Calculated properties

DFT (PBEsol) gives pyrite-type platinum diarsenide (remark: doubtful: the gap is so narrow that the bands may be inverted) a hole effective mass (harmonic mean over directions) of 0.188 m_0.

TPSS gives CsAu3O2 in P-3m1 (-0.75% biaxial strain in the (10-10) plane) a hole effective mass (harmonic mean over directions) of 0.623 m_0.

DFT (PBEsol) predicts that MgCdZn4O6 in Cm has a hole effective mass (harmonic mean over directions) of 0.426 m_0.

DFT (PBE) predicts that CuGaW2O8 in P2 has a hole effective mass (harmonic mean over directions) of 3.008 m_0.